- CmPt$_2$ (space group No. 227): DFT (PBEsol) electronic density of states near the Fermi level (within about 0.2 eV) 0.502 states/eV per atom, largest atomic spin magnetic moment 6.692 Bohr magnetons
- CaCdYZn (space group P4mm): DFT (r2SCAN) formation energy from the elements -0.4 eV atom⁻¹
- Ga$_2$RhZn$_3$ (space group No. 71): hybrid DFT (HSE06) (remark: without LO-TO splitting) top zone-centre optical mode 279 cm⁻¹
- Hg$_7$S$_4$Te$_3$ (space group No. 160): DFT (r2SCAN) (remark: without LO-TO splitting) top zone-centre optical mode 269 cm⁻¹
- Al4AsSb3 (space group P3m1): GW (G₀W₀@PBE) calculated direct band gap 0.976 eV
- Hf2ZrPt3Zn3 (space group Amm2): PET-OMat-S (machine-learned potential) formation energy from the elements -0.8 eV atom⁻¹
- AuLaSe$_2$ (space group No. 12), keeping the LaAuS$_2$ lattice: DD-PBE0 calculated direct band gap 1.995 eV
- BaY3Al8 (space group P3m1): LDA (VWN) electronic density of states near the Fermi level (within about 0.4 eV) 0.557 states/eV per atom
- TiKO$_3$ (space group No. 12): DFT (PBEsol) formation energy from the elements -2.4 eV atom⁻¹
- IrO$_3$ (iridium trioxide) (space group No. 182): LDA+U volume 10 A^3/atom
- AuZnPd$_2$Sc$_2$ (space group No. 38): DFT (r2SCAN) volume 17 A^3/atom
- IrSb3 (space group Im-3), -2.4% biaxial strain in the (111) plane: sX-LDA (remark: doubtful: the gap is so narrow that the bands may be crossed or inverted) calculated direct band gap 0.032 eV
- In2SeCl4 (space group I4/mmm): rev-vdW-DF2 m$_h$* (harmonic average over directions) 0.505 m_0
- Al$_3$In$_3$PN$_5$ (space group No. 156): DFT (PBEsol) bulk modulus K 134 GPa
- GaAl$_3$As$_2$Bi$_2$ (space group No. 156), keeping the GaAl$_3$As$_2$Sb$_2$ lattice: DFT (r2SCAN) electronic density of states near the Fermi level (within about 0.2 eV) 0.035 states/eV per atom
- Al$_4$InN$_2$P$_3$ (space group No. 160), biaxially strained by +2% in the (10$\bar{1}$0) plane: HISS+SOC volume 17 A^3/atom
- Al$_3$In$_2$NiY$_3$ (space group No. 189): TM (remark: doubtful: it includes the strain energy of another functional's geometry) formation energy from the elements -0.6 eV atom⁻¹
- BeZnSe2 (space group P-4m2), +2% uniaxial strain along [001], other dimensions held: hybrid DFT (HSE06) calculated bandgap energy 3.4 eV
- K3NaS4O10 (space group Pm): SG4 mean high-frequency relative permittivity 2.525, static refractive index n(0) averaged over directions 1.589
- PtV$_5$ (space group No. 65): PET-MAD-S 1.6 (machine-learned potential) (remark: without LO-TO splitting) top zone-centre optical mode 283 cm⁻¹
- ZnO (space group F-43m), -2.4% uniaxial strain along [110], other dimensions held: DFT (LDA) minimum optical phonon frequency ω$_{min}$ at the Γ point (imaginary modes negative) 414.4 cm⁻¹
- Tl$_2$MgCa (space group No. 225): DFT (LDA) (remark: doubtful: it includes the strain energy of another functional's geometry) formation energy from the elements -0.4 eV atom⁻¹
- Sn$_2$CuPd (space group No. 225): sX-LDA calculated bandgap energy 0.0 eV
- H$_6$S$_2$IBr (space group No. 160): HSE06+BSE ground-state direct-exciton binding energy 0.765 eV, spectral position of the lowest-energy bright exciton 4.626 eV, refractive index n at 589 nm with electron-hole interaction 2.243